First-principles data

PBEsol ΔSCF on r2SCAN+rVV10 geometries gives a surface Mo atom (bonded to 10 Mo, and to C of the adsorbate; 0.2 Å above the adsorbate-free surface's top heavy atom) beside reacted thiophene (rearranged) on bare Mo(110) slab (surface concentration Γ = 0.89 nm⁻²) (remark: its lab check passed, but had no case like this; other products may be lower) a core-level Mo 3d5/2 binding energy (from the Fermi level, calibrated to one measured line) of 227.84 eV and a core-level Mo 3d5/2 binding-energy shift (relative to the substrate's own line) of -0.06 eV.